When GaAuSeTe (P-6m2) is calculated with SevenNet-l3i5 (machine-learned potential) (remark: doubtful: it includes the strain energy of another functional's geometry), the enthalpy of formation is -0.08 eV atom⁻¹.

When NbTiO4 (P-4m2) is calculated with DFT-r2SCAN (remark: doubtful: it includes the strain energy of another functional's geometry), the enthalpy of formation is -2.87 eV atom⁻¹.

When GaRhNb2 (Pmmm) is calculated with DFT-PBE (remark: doubtful: it includes the strain energy of another functional's geometry), the enthalpy of formation is -0.36 eV atom⁻¹.

We ran DFT-PBE on TiO2 (P42/nmc) and found that its enthalpy of formation is -2.93 eV atom⁻¹. Measurements on TiO2 (rutile, P42/mnm) find a formation enthalpy of -944 kJ/mol (298 K).